First-principles data

## NaAgCl2 [P3m1]
GGA-PBE results
ΔEf: -1.14 eV/atom

## stannite HgCu2SiTe4
PW91 results
ΔEf: -0.13 eV/atom

## Nb2Ta2CN3 [C2/m]
AM05 results
remark: doubtful: it includes the strain energy of another functional's geometry
ΔEf: -1.08 eV/atom

## Ge2SiC [P-6m2]
DFT-LDA results
ΔEf: 1.32 eV/atom

## Ti2RbPCl6 [P4/mmm]
GGA-PBEsol results
remark: doubtful
ΔEf: -1.11 eV/atom

## GaB4P4As [R3m]
r²SCAN results
ΔEf: -0.26 eV/atom

## La2CaTe4 [I-42d]
r²SCAN results
ΔEf: -1.87 eV/atom

## Pb3Ge8C [Pm]
revTPSS results
ΔEf: 0.37 eV/atom

## WMnB2 [Amm2]
PET-OMat-S (machine-learned potential) results
ΔEf: -0.42 eV/atom

## FeBa2Ge2O7 [P-42_1m]
PBE+U results
ΔEf: -2.55 eV/atom

## SnZrPb2O6 [Pmm2]
GGA-PBE results
ΔEf: -1.95 eV/atom

## Ru4NbTi [F-43m]
DFT-LDA results
remark: doubtful: it includes the strain energy of another functional's geometry
ΔEf: -0.06 eV/atom